Simulation summary

We ran HSE06@PBE on NaLiNb₂O₆ (R3) (+3.6% equibiaxial strain in (0001)) and found that its calculated smallest direct gap is 4.888 eV.

When BiOBr (Pnma) (+1.5% equibiaxial strain in (001)) is calculated with HSEsol, the calculated smallest direct gap is 3.779 eV. Measurements on unstrained BiOBr (P4/nmm) find a smallest direct gap of 3.0 eV (293 K, optical absorption).

We ran LDA (VWN) on ZrHfO4 (P-4m2) (at 12 GPa) and found that its calculated smallest direct gap is 4.274 eV.

When InAl₂As₃ (I4̄m2) is calculated with GLLB-SC, the calculated smallest direct gap is 2.014 eV.